With GGA-PBE, we obtain for Sr2AgAuGe2 (P-6m2) a mass per unit volume of 6.59 g/cm³, a ΔE vs. competing phases of 9 meV/atom, an atomisation energy per atom of 3.25 eV/atom and a D(E_F) of 0.79 per eV per atom.
Calculations on orthorhombic ZrGe₂TeF₆ (No. 38) with r²SCAN+D4 yield a mass per unit volume of 4.24 g/cm³ and a ΔE vs. competing phases of 159 meV/atom.
Experiment gives GaTeBr (phase not stated) a density of 4.83 g/cm³. With r²SCAN+D4, we obtain for orthorhombic GaTeBr (No. 58) a mass per unit volume of 4.90 g/cm³ and a ΔE vs. competing phases of -48 meV/atom.
With r²SCAN+rVV10, we obtain for tetragonal RbCl₃ (No. 140) a mass per unit volume of 2.66 g/cm³, a ΔE vs. competing phases of 34 meV/atom and an atomisation energy per atom of 2.46 eV/atom.